DFT results

| Compound | Space group | Method | Result |
|---|---|---|---|
| Rb2CuAsSe4 | I-4, tetragonal | HSE | net magnetic moment 0.00 μB/atom |
| Ta6RhTe | Cmcm, orthorhombic | GGA-PBEsol | calculated band gap 0.00 eV |
| MnFe6Co | P4/mmm, tetragonal | r²SCAN | volume 11.8 Å³/atom |
| Ba24In16GaP31 | P1, triclinic | HSEsol | calculated band gap 0.54 eV |